- CsScO2 in No. 194: r²SCAN+rVV10 ρ 5.47 g/cm³, E_coh 5.56 eV/atom
- Y2GaSbO7 in No. 74: r2SCAN ρ 6.04 g/cm³, formation energy with respect to competing phases 2 meV atom⁻¹, E_coh 5.87 eV/atom
- Al2W3O12 in Pbcn: r2SCAN ρ 5.06 g/cm³, formation energy with respect to competing phases 12 meV atom⁻¹, E_coh 6.43 eV/atom [experimental value: density 5080 kg/m³]
- alpha-MgPd3 in I4/mmm: r2SCAN ρ 9.39 g/cm³, formation energy with respect to competing phases -9 meV atom⁻¹, E_coh 3.97 eV/atom, D(EF) 0.94 per eV per atom
- GdPt7Pb2 in No. 139: r2SCAN ρ 17.28 g/cm³, formation energy with respect to competing phases 80 meV atom⁻¹, E_coh 5.43 eV/atom, D(EF) 0.60 per eV per atom
- Rh4Hg2B3 in No. 38: r²SCAN+rVV10 ρ 11.91 g/cm³, formation energy with respect to competing phases 60 meV atom⁻¹, E_coh 5.11 eV/atom, D(EF) 0.25 per eV per atom
- LaPa4 in No. 129: r2SCAN ρ 13.22 g/cm³, E_coh 5.78 eV/atom, D(EF) 2.141 per eV per atom
- K3Au3Sb2 in R-3m: r²SCAN+rVV10 ρ 6.71 g/cm³, formation energy with respect to competing phases -31 meV atom⁻¹, E_coh 2.98 eV/atom